At the DFT (r2SCAN) level, monoclinic Nb-W-Mo compound Nb6W2Mo (C2/m, No. 12) shows a states at Fermi level with spin-orbit coupling of 0.94 per eV per atom.

According to DFT (r2SCAN), tetragonal Ta-Pt-Ag compound TaPt6Ag (P4/mmm, No. 123) has a states at Fermi level with spin-orbit coupling of 0.73 per eV per atom.

At the r²SCAN+rVV10 level, La6SiAs2Te3 (C2/m) shows a states at Fermi level with spin-orbit coupling of 0.39 per eV per atom.

According to DFT (r2SCAN), orthorhombic iron hafnium telluride FeHf5Te3 (Pnma, No. 62) has a states at Fermi level with spin-orbit coupling of 0.52 per eV per atom.

According to DFT (r2SCAN), tetragonal hafnium iridium gallium boride Hf2Ir5GaB2 (P4/mbm, No. 127) has a states at Fermi level with spin-orbit coupling of 0.31 per eV per atom.

At the DFT (r2SCAN) level, tetragonal barium palladium tin antimonide Ba2Pd4SnSb3 (P-4m2, No. 115) shows a states at Fermi level with spin-orbit coupling of 0.50 per eV per atom.

According to DFT (r2SCAN), cubic Ta-Mn-Ni compound TaMnNi4 (F-43m, No. 216) has a states at Fermi level with spin-orbit coupling of 0.57 per eV per atom and a cohesive energy with spin-orbit coupling of 5.10 eV/atom.

At the DFT (r2SCAN) level, Mg2NiIr3Sn4 (P-4m2) shows a states at Fermi level with spin-orbit coupling of 0.41 per eV per atom.

According to DFT (r2SCAN), TaWIr6 (P4/mmm) has a states at Fermi level with spin-orbit coupling of 0.37 per eV per atom and a cohesive energy with spin-orbit coupling of 7.21 eV/atom.

At the DFT (r2SCAN) level, orthorhombic Ni-Cu-Au compound NiCu3Au4 (Pmmm, No. 47) shows a states at Fermi level with spin-orbit coupling of 0.41 per eV per atom.

According to DFT (r2SCAN), monoclinic Y-Pt-In compound Y3Pt4In2 (C2/m, No. 12) has a states at Fermi level with spin-orbit coupling of 0.52 per eV per atom.

At the DFT (r2SCAN) level, orthorhombic hafnium platinum nitride Hf2PtN (Cmcm, No. 63) shows a states at Fermi level with spin-orbit coupling of 0.59 per eV per atom and a cohesive energy with spin-orbit coupling of 6.94 eV/atom.